Simulation summary

Crystal & System & Method & Remark & CTL (0/-1) referenced to the VBM of single-layer WS$_{2}$ [eV] \\
\hline
interstitial H near the interface of amorphous HfO2 on monolayer WS2 & 0.4 Å into the monolayer WS2 from interface 2, bonded to 1 O at charge +1, bonded to 1 Hf at charge -1 & HISS & one site in one model; a metastable level in HSE06; the same calculation in HSE06 missed its lab check & 1.05 \\